Simulation summary

PBE0@PBE predicts that a neutral Ga-on-Al antisite in GaAlPSb (R3m) (28-atom cell) has a computed maximum bandgap in the neighbourhood of the Fermi energy of 1.339 eV and a computed energy gap between occupied and unoccupied states of 1.339 eV.
LDA gives a (0 1 0)-oriented Si$_2$GeN$_4$ surface (P2$_1$/m, No. 11) (5.9 Å slab) an IP of 6.43 eV.